low-density amorphous InGaZnO4 (5.24 g/cm³), O atom (neighbours Ga at 1.81 Å (which has 4 O), Zn at 1.93 Å (5 O), In at 2.20 Å (4 O); 2.78 Å from the defect) at interstitial H (charge -1; as H on metal; nearest metals In at 1.8 Å, In at 2.8 Å, Ga at 3.0 Å, Zn at 3.2 Å and In at 3.3 Å) | LAK on r2SCAN geometries (remark: such values missed their lab check; a learned potential made the glass; usually not the lowest form at this charge; includes a lasting rearrangement of the glass) | ¹⁷O NMR quadrupolar coupling parameter C_Q: 4.02 MHz | quadrupolar asymmetry parameter ηQ: 0.82